Calculated properties

rev-vdW-DF2 predicts that CoCl2 adsorbed on a silicon-terminated CoSi2(111) slab precovered with 6.3 iodine atoms per nm² (1.12 nm² cell) (remark: the layer rearranges into a lower form than its reference) has a shortest bond from adsorbate Co to surface Si of 2.26 Å, a shortest bond from adsorbate Co to surface Co of 2.64 Å, a shortest bond from adsorbate Cl to surface Si of 2.25 Å and a Co-Cl bond length within the adsorbate of 2.38 Å.